DFT results

When rhombohedral TlCrF6 (#148) (lattice fixed to that of MoTlF6) is calculated with PET-OMat-S (machine-learned potential), the modulus of rigidity (Hill average) is 3.74 GPa, the isotropic Young's modulus in the Voigt–Reuss–Hill (VRH) scheme is 9.02 GPa, the elastic tensor component C11 is 9.40 GPa, the elastic tensor component C12 is 1.39 GPa, the elastic tensor component C13 is 4.03 GPa and the elastic tensor component C33 is 8.36 GPa.
When orthorhombic Al5CuAg2 (#65) ((010) plane strained biaxially by -2.25%) is calculated with PET-MAD-S 1.6 (machine-learned potential), the strain energy Es is 9.554 meV atom⁻¹ and the mean in-plane stress σ∥ (positive = tensile) is -4.487 GPa.
When tetragonal SnMg2SiN4 (#121) (uniaxial [001] strain of +1%) is calculated with HSE06, the computed direct band gap is 3.254 eV, the median energy of optical excitations is 8.985 eV, the strain energy Es is 0.637 meV atom⁻¹ and the longitudinal stress in uniaxial tension (+) or compression (−) is 1.804 GPa.
We ran r²SCAN on cubic CoV3 (#223) (uniaxial [001] strain of -2%) and found that its DOS within ~0.2 eV of EF is 0.648 states/eV per atom, its strain energy Es is 6.193 meV atom⁻¹ and its longitudinal stress in uniaxial tension (+) or compression (−) is -8.129 GPa.